{"formula": "triclinic In₄Ga₄Se₇Te", "sg": "P1", "case": "neutral vacancy on the indium sublattice (site 2 of 4), 32-atom simulation cell, with respect to the elemental phases", "xc": "MACE-MPA-0+D3(BJ) (machine-learned potential)", "formation energy [eV]": 2.41}
{"formula": "trigonal In₄NP₃", "sg": "P3m1", "case": "neutral vacancy on the phosphorus sublattice (site 3 of 3), 32-atom simulation cell, with respect to the elemental phases", "xc": "r²SCAN+D4", "remark": "doubtful", "formation energy [eV]": 2.33}
{"formula": "tetragonal CdHg₆ZnS₈", "sg": "P4̄2m", "case": "neutral antisite zinc on the mercury sublattice (site 3 of 3), 32-atom simulation cell, with respect to the elemental phases", "xc": "r²SCAN", "formation energy [eV]": -1.30}
{"formula": "hexagonal NbMoN₂", "sg": "P6̄m2", "case": "neutral vacancy on the niobium sublattice, 36-atom simulation cell, with respect to the elemental phases", "xc": "HSE06", "remark": "doubtful: it includes the strain energy of another functional's geometry", "formation energy [eV]": 1.19}
{"formula": "VTiTaC3", "sg": "P3m1", "case": "neutral Ti vacancy, 24-atom cell, from the pure elements", "xc": "r²SCAN", "formation energy [eV]": 6.81}
{"formula": "rhombohedral CdZn₆Se₇", "sg": "R3m", "case": "neutral oxygen interstitial, 42-atom simulation cell, with respect to the elemental phases", "xc": "GGA-PBEsol", "formation energy [eV]": 0.01}
{"formula": "Y2TeS", "sg": "P63/mmc", "case": "neutral Te interstitial, 32-atom cell, from the pure elements", "xc": "PET-OMat-S (machine-learned potential)", "formation energy [eV]": 3.63}
{"formula": "orthorhombic LaCu₁₀In", "sg": "Pmmm", "case": "neutral vacancy on the copper sublattice (site 4 of 5), 24-atom simulation cell, with respect to the elemental phases", "xc": "optPBE-vdW", "remark": "doubtful: it includes the strain energy of another functional's geometry", "formation energy [eV]": 0.32}
{"formula": "orthorhombic ScRh₄Ga₃", "sg": "Pmmm", "case": "neutral vacancy on the gallium sublattice (next to 6 Ga and 8 Rh), 32-atom simulation cell, with respect to the elemental phases", "xc": "PET-OMAD-S (machine-learned potential)", "formation energy [eV]": 1.78}
{"formula": "monoclinic SnGe₅Se₃Te₃", "sg": "Cm", "case": "neutral tin interstitial, 36-atom simulation cell, with respect to the elemental phases", "xc": "PET-OMAD-S (machine-learned potential)", "remark": "doubtful: a label or description may not fit the structure that was computed", "formation energy [eV]": 1.48}
{"formula": "rhombohedral Pt₂Cu₂Al", "sg": "R3̄m", "case": "neutral vacancy on the copper sublattice, 35-atom simulation cell, with respect to the elemental phases", "xc": "MS-B86bl", "remark": "doubtful: it includes the strain energy of another functional's geometry", "formation energy [eV]": 1.27}
{"formula": "Na2NbVS4", "sg": "P-6m2", "case": "neutral S vacancy (3-fold site), 32-atom cell, from the pure elements", "xc": "AM05", "remark": "doubtful: it includes the strain energy of another functional's geometry", "formation energy [eV]": 3.95}